Computed values

crystal  case  method  remark  result
α-cristobalite SiO2(101) with 4.9 single silanols per nm²  Si atom (in C3H7O2Si; bonded to O and 2 C, and to O of the surface) of the adsorbed product of the step O-SiMe2(NMe2)* + HCOOH → O-SiMe2(O2CH)* + HNMe2 (earlier: SiMe2(NMe2)2 binds at O-H and loses NMe2 as HNMe2), coverage 0.61 per nm²  r2SCAN ΔSCF on r2SCAN+rVV10 geometries  its lab check passed, but had no case like this; the product may have lower forms  Si 2p3/2 core-electron binding energy (CEBE) from the adsorbate-free substrate's vacuum level on a scale anchored to one measured line 107.89 eV; Si 2p3/2 BE shift from the substrate signal -0.75 eV; initial-state contribution to the Si 2p3/2 core-level shift relative to the substrate peak -0.65 eV; screening component of the substrate-referenced silicon 2p3/2 binding-energy shift -0.10 eV
ScF3(100) at its fivefold site  reaction Sc* + 3 F* + 3 Sn(acac)2(g) → Sc vacancy + Sc(acac)3(g) + 3 SnF(acac)(g) at a top Sc atom (originally bonded to 5 F), cell area 1.62 nm²  RPBE//r2SCAN+rVV10  r2SCAN+rVV10 missed its lab check on which materials etch; the vacancy's form may be peculiar to r2SCAN+rVV10  overall energy of reaction per atom etched 2.55 eV